{"formula": "ZrO2", "sg": "P42/nmc", "case": "Ir on Zr's site", "xc": "r²SCAN", "remark": "this charge state isn't settled", "Bader charge of the Ir atom (defect charge +7) [e]": 2.48}
{"formula": "Al7BN8", "sg": "Cm", "case": "Ir on B's site, an ordered alloy", "xc": "r²SCAN", "Bader charge of the Ir atom (defect charge +2) [e]": 1.34, "Bader charge of the Ir atom (defect charge +1) [e]": 1.11, "Bader charge of the Ir atom (defect charge 0) [e]": 0.84, "Bader charge of the Ir atom (defect charge -3) [e]": -0.55, "Bader charge of the Ir atom (defect charge -4) [e]": -1.24}
{"formula": "tetragonal PTO", "case": "Ir_Ti", "xc": "r²SCAN", "Bader charge of the Ir atom (defect charge +2) [e]": 2.26, "Bader charge of the Ir atom (defect charge +1) [e]": 2.06, "Bader charge of the Ir atom (defect charge 0) [e]": 1.82, "Bader charge of the Ir atom (defect charge -1) [e]": 1.54, "Bader charge of the Ir atom (defect charge -3) [e]": 0.82}
{"formula": "o-hafnia", "sg": "#29", "case": "Ir_Hf", "xc": "r²SCAN", "Bader charge of the Ir atom (defect charge -5) [e]": -0.26}